* rhombohedral ZnHfO₃ (space group R3c): MACE-MPA-0 (machine-learned potential) (remark: doubtful) energy of formation -2.80 eV per atom
* 3R-CuInO₂, (112̄0)-oriented surface, 5.0 Å slab: HSE06+D3(BJ) electron affinity 3.88 eV
* rhombohedral ordered Si₀.₅Ge₀.₅ (space group R3̄m), (112̄0)-oriented surface, 3.9-Å-thick slab passivated with hydrogen: rSCAN (remark: doubtful: it includes the strain energy of another functional's geometry) surface energy relative to the bulk and H2 molecules 0.200 J/m²
* monoclinic Y₂ScAlN₄ (space group P2/m): GGA-PBE volume 12.4 Å³ per atom
* monoclinic SnPtS₂Se₂ (space group P2/m): r2SCAN+D3(BJ) lattice constant a 5.748 Å, lattice constant b 3.699 Å, lattice constant c 6.362 Å, density 6.579 g/cm³, mean distance to the nearest neighbour 2.468 Å, β of the conventional cell 91.08 °
* monoclinic CoNiBr₄ (space group C2/m): rev-vdW-DF2 volume 23.3 Å³ per atom
* trigonal HfSSe (space group P3m1), atomically thin sheet, 2 monolayers: PET-MAD-S 1.6+D3(BJ) (machine-learned potential) cleavage energy 0.35 J/m²
* tetragonal AgCuSn (space group I4/mmm): GGA-PBEsol lattice constant a 4.122 Å, lattice constant c 12.59 Å, density 9.006 g/cm³, mean distance to the nearest neighbour 2.693 Å, shortest distance between two atoms 2.655 Å
* α-NiS (space group P6₃/mmc): GGA-PBEsol density of states within about 0.4 eV of the Fermi level 0.701 states/eV per atom
* monoclinic ordered Mg₀.₂₅Zn₀.₇₅O (space group Cm), (010)-oriented surface, 6.5 Å slab: HSE06@PBE electron affinity 3.83 eV
* wurtzite AlN (space group P6₃mc), (101̄0)-oriented surface, 16.2 Å slab: GGA-PBEsol calculated band gap 2.78 eV [experiment: bulk AlN (P63mc): band gap 6.3 eV (direct)]
* rhombohedral ordered Hf₀.₂₅Ti₀.₇₅N (space group R3̄m), zirconium-on-titanium substitution (site 2 of 2), 1 out of 12: GGA-PBEsol substitution energy 0.21 eV
* geikielite (MgTiO₃), (112̄0)-oriented surface, 10.2 Å slab: PBE0 calculated band gap 5.27 eV [experiment: bulk MgTiO3 (geikielite, R-3): band gap 3.7 eV]
* trigonal ordered Li₉Si₂.₅Ge₁.₅ (space group P3m1): GGA-PBE density 2.010 g/cm³, mean distance to the nearest neighbour 2.552 Å, lattice constant a 4.430 Å, lattice constant c 23.49 Å, mean distance from Ge to its 11 nearest neighbours 2.777 Å, mean distance from Si to its 11 nearest neighbours 2.766 Å
* YScN2, (110) film, about 10 Å thick ({100} on the underlying cubic axes): HSE calculated smallest direct gap 1.142 eV
* trigonal CdHgBe₂S₄ (space group P3m1), (112̄0)-oriented surface, 9.3 Å slab: HSE06@PBE ionization potential 6.24 eV
* ε-FeSi (space group P213), (001) surface, 6.6 Å film: PET-MAD-S 1.6 (machine-learned potential) surface energy 2.69 J/m²
* ZnAl6 (space group R-3m), neutral Al vacancy (site 2 of 3), 28-atom cell: r²SCAN density of states within about 0.4 eV of the Fermi level 0.376 states/eV per atom
* monoclinic Al₁₀As₂Sb₃P₅ (space group Pm): GGA-PBEsol volume 23.3 Å³ per atom
* rhombohedral Ga₅AlAs₆ (space group R3), neutral missing aluminum atom, supercell of 48 atoms: r²SCAN (remark: doubtful: the moment doesn't fit the electron count, so bands are partly filled on this k-mesh) net spin moment of the cell 1.25 μB, largest spin moment on one atom 0.127 μB
* orthorhombic CsCNS (space group Pnma), (100)-oriented surface, 4.1 Å slab: GGA-PBE ionization potential 5.69 eV
* rhombohedral HfSiC₂ (space group R3m), yttrium-on-hafnium substitution, ε_biaxial = +2.25%, strain plane (0001) in the ordered-cell basis, doping level 1/7: PET-OMat-S (machine-learned potential) substitution energy 1.59 eV
* rhombohedral PbCdS₂ (space group R3̄m), (101̄0)-oriented surface, 6.9 Å slab: SCAN calculated band gap 1.44 eV
* rhombohedral GaInO₃ (space group R3̄): GGA-PBEsol lattice constant a 5.236 Å, lattice constant c 14.11 Å, density 6.917 g/cm³, mean distance to the nearest neighbour 1.987 Å, shortest distance between two atoms 1.957 Å